TiZrGe (P4/nmm, no. 129) (using the TiVGe cell parameters) was studied in PBEsol, where its phonon resistivity ρph perpendicular to c at T = 300 K equals 25.05 μΩ-cm, its c-axis resistivity due to electron-phonon scattering at 300 K equals 24.81 μΩ-cm, its e-ph coupling constant equals 0.389 and its electron mean free path at 300 K equals 6.319 nm.
Within r²SCAN, Mg₄LiAg₂ (R3̄m, no. 166) (using the Mg₄PdAg₂ cell parameters) is found to have a phonon resistivity ρph perpendicular to c at T = 300 K of 5.207 μΩ-cm, a c-axis resistivity due to electron-phonon scattering at 300 K of 9.853 μΩ-cm, an e-ph coupling constant of 0.239 and an electron mean free path at 300 K of 21.59 nm.
Ir3InAl2 (P4/mmm) was studied in r²SCAN, where its phonon resistivity ρph perpendicular to c at T = 300 K equals 5.003 μΩ-cm, its c-axis resistivity due to electron-phonon scattering at 300 K equals 6.093 μΩ-cm, its e-ph coupling constant equals 0.193 and its electron mean free path at 300 K equals 36.72 nm.
Within r²SCAN, ZrAgIn₂ (P4/mmm, no. 123) is found to have a phonon resistivity ρph perpendicular to c at T = 300 K of 16.83 μΩ-cm, a c-axis resistivity due to electron-phonon scattering at 300 K of 11.84 μΩ-cm, an e-ph coupling constant of 0.228 and an electron mean free path at 300 K of 13.15 nm.
Within PBEsol, Ti₂Se (P6₃/mmc, no. 194) (using the Hf₂Se cell parameters) (remark: doubtful) is found to have a phonon resistivity ρph perpendicular to c at T = 300 K of 89.36 μΩ-cm, a c-axis resistivity due to electron-phonon scattering at 300 K of 409.2 μΩ-cm, an e-ph coupling constant of 0.239 and an electron mean free path at 300 K of 2.677 nm.
Within r²SCAN, Sr₂Rh₃Al (R3̄m, no. 166) is found to have a phonon resistivity ρph perpendicular to c at T = 300 K of 28.91 μΩ-cm, a c-axis resistivity due to electron-phonon scattering at 300 K of 23.24 μΩ-cm, an e-ph coupling constant of 0.341 and an electron mean free path at 300 K of 7.518 nm.
Pt2Zn2Sn (P-3m1) was studied in r²SCAN, where its phonon resistivity ρph perpendicular to c at T = 300 K equals 12.41 μΩ-cm, its c-axis resistivity due to electron-phonon scattering at 300 K equals 22.54 μΩ-cm, its e-ph coupling constant equals 0.581 and its electron mean free path at 300 K equals 7.402 nm.
Within r²SCAN, ZnIn₂ (I4/mcm, no. 140) is found to have a phonon resistivity ρph perpendicular to c at T = 300 K of 12.87 μΩ-cm, a c-axis resistivity due to electron-phonon scattering at 300 K of 11.99 μΩ-cm, an e-ph coupling constant of 0.865 and an electron mean free path at 300 K of 7.667 nm.
Ga₂InN₂As (P3m1, no. 156) was studied in r²SCAN (remark: doubtful), where its phonon resistivity ρph perpendicular to c at T = 300 K equals 36.37 μΩ-cm, its c-axis resistivity due to electron-phonon scattering at 300 K equals 85.31 μΩ-cm, its e-ph coupling constant equals 0.219 and its electron mean free path at 300 K equals 19.31 nm.
Within r²SCAN, YSc2Ni3 (P4/mmm) is found to have a phonon resistivity ρph perpendicular to c at T = 300 K of 11.40 μΩ-cm, a c-axis resistivity due to electron-phonon scattering at 300 K of 15.75 μΩ-cm, an e-ph coupling constant of 0.331 and an electron mean free path at 300 K of 6.887 nm.
Ba₂CuZnGe₂ (P6̄m2, no. 187) (using the Ba₂CuZnSn₂ cell parameters) was studied in PBEsol, where its phonon resistivity ρph perpendicular to c at T = 300 K equals 60.13 μΩ-cm, its e-ph coupling constant equals 0.546 and its electron mean free path at 300 K equals 4.354 nm.
Within r²SCAN, SrPtZn₂ (R3m, no. 160) is found to have a phonon resistivity ρph perpendicular to c at T = 300 K of 15.94 μΩ-cm, a c-axis resistivity due to electron-phonon scattering at 300 K of 58.48 μΩ-cm, an e-ph coupling constant of 0.511 and an electron mean free path at 300 K of 6.995 nm.
Mg2Zr2Zn (I4/mmm) was studied in r²SCAN, where its phonon resistivity ρph perpendicular to c at T = 300 K equals 33.45 μΩ-cm, its c-axis resistivity due to electron-phonon scattering at 300 K equals 134.7 μΩ-cm, its e-ph coupling constant equals 0.562 and its electron mean free path at 300 K equals 4.537 nm.
Within r²SCAN, TaNi₂Ga (P4/mmm, no. 123) is found to have a phonon resistivity ρph perpendicular to c at T = 300 K of 13.05 μΩ-cm, a c-axis resistivity due to electron-phonon scattering at 300 K of 15.23 μΩ-cm, an e-ph coupling constant of 0.455 and an electron mean free path at 300 K of 6.932 nm.
Within r²SCAN, Rh₅Ru (P4/mmm, no. 123) is found to have a phonon resistivity ρph perpendicular to c at T = 300 K of 7.040 μΩ-cm, a c-axis resistivity due to electron-phonon scattering at 300 K of 10.08 μΩ-cm, an e-ph coupling constant of 0.453 and an electron mean free path at 300 K of 5.943 nm.
Zr₅VC₂N₄ (P6̄m2, no. 187) was studied in r²SCAN, where its phonon resistivity ρph perpendicular to c at T = 300 K equals 33.78 μΩ-cm, its c-axis resistivity due to electron-phonon scattering at 300 K equals 87.53 μΩ-cm, its e-ph coupling constant equals 0.348 and its electron mean free path at 300 K equals 6.607 nm.